Calculated properties

Q: What does MACE-MPA-0 (machine-learned potential) give for a neutral U vacancy in uranium ruthenium boride URuB₄ in Cmmm (24-atom supercell, referenced to the pure elements)?
A: The E_f is 4.51 eV.

Q: What does DFT (LDA) give for a neutral Sc vacancy (site 1 of 2) in yttrium scandium indium nitride Y₂Sc₄InN₇ in C2/m (42-atom supercell, referenced to the pure elements) (remark: doubtful: it includes the strain energy of another functional's geometry)?
A: The E_f is 9.89 eV.

Q: What does DFT (PBEsol) give for a neutral S self-interstitial in Sc₅PS₄ in Immm (30-atom supercell, referenced to the pure elements)?
A: The E_f is 3.02 eV.

Task: estimate the r²SCAN+SOC result for a neutral C vacancy in MgY3C in Pm-3m (40-atom cell, from the pure elements).
Answer: E_f 1.20 eV

Q: What does DFT (PBEsol) give for a neutral Ga-on-Cu antisite (next to 8 Cu and 4 Ga) in AuCu5Ga2 in I4/mmm (32-atom cell, from the pure elements)?
A: The E_f is -0.04 eV.

Task: estimate the vdW-DF-cx result for a neutral Zn vacancy (next to 4 Sc and 4 Zr) in Sc-Zr-Zn compound ScZr₂Zn₃ in P4/mmm (24-atom supercell, referenced to the pure elements) (remark: doubtful: it includes the strain energy of another functional's geometry).
Answer: E_f 1.93 eV

Q: What does DFT (r2SCAN) give for a neutral Sr-on-Ta antisite in SrTaIr in P4/nmm (24-atom cell, from the pure elements)?
A: The E_f is 2.23 eV.

Q: What does DFT (r2SCAN) give for a neutral Pd vacancy (8-fold site) in Pt-Pd-In compound PtPd₃In₄ in R3̄m (32-atom supercell, referenced to the pure elements)?
A: The E_f is 1.04 eV.

Q: What does r²SCAN+SOC give for a neutral S vacancy (next to 1 Mo and 2 Zr) in a sheet of ZrWMoS6 (27-atom cell, from the pure elements)?
A: The E_f is 2.56 eV.

Task: estimate the hybrid DFT (HSE06) result for a neutral In vacancy in barium gold indium germanide BaAuIn₂Ge in I4mm (25-atom supercell, referenced to the pure elements) (remark: doubtful: it includes the strain energy of another functional's geometry).
Answer: E_f 0.90 eV

Task: estimate the DFT (PBEsol) result for a neutral Hf antisite on the Zr site in HfZrCTe in P3̄m1 (32-atom supercell, referenced to the pure elements).
Answer: E_f 0.19 eV

Task: estimate the SCAN+rVV10 result for a neutral Sr vacancy in Sr6IrPt in P-31c (32-atom cell, from the pure elements) (remark: doubtful: it includes the strain energy of another functional's geometry).
Answer: E_f 2.50 eV